First-principles data

a-InGaZnO₄, In atom (bonded to 4 O and 1 H; to 6 O without the defect; 2.01 Å from the defect) at an O vacancy holding two H (charge 0; as two H on metals; the missing O was bonded to 3 In and 1 Zn; nearest metals Zn at 1.9 Å, In at 2.2 Å, In at 2.2 Å, In at 2.3 Å and Zn at 3.0 Å) by HSE06 on r2SCAN geometries (remark: such values missed their lab check, which had only other elements; a learned potential made the glass) => ¹¹⁵In quadrupolar coupling constant C_Q 252 MHz